Simulation summary

At the HSE06 hybrid DFT level, C substituting for N (C_N) in AlN (charge +2, spin 1/2, about Cs symmetry, nucleus: Al with 3 N at 1.81 Å and 1 C at 2.00 Å, 2.0 Å from the atom with the most spin) (remark: this charge is never the stable one; the ground state is unsure; the isotropic part lacks core polarization) shows a ²⁷Al isotropic hyperfine coupling constant of -10.6 MHz and a ²⁷Al anisotropic hyperfine constant b (A∥ = a + 2b) of 0.91 MHz.

At the PBEsol on HSE06 geometries level, H at an interstitial site neighboring Mg substituting for Al (H_i–Mg_Al) in sapphire (Al2O3) (charge -1, spin 1/2, about C3 symmetry, nucleus: Al with 6 O at 1.86 to 1.98 Å, 3.66 Å from the atom with the most spin, mean of 3 alike) (remark: this charge is never the stable one; the isotropic part lacks core polarization) shows a ²⁷Al isotropic hyperfine coupling constant of 8.03 MHz and a ²⁷Al anisotropic hyperfine constant b (A∥ = a + 2b) of 0.76 MHz.